First-principles data

1. MnFeNi₂ (space group Pmm2, no. 25), uniaxial [100] strain of -3.6%: MACE-MPA-0 (machine-learned potential) volume 11.3 Å³/atom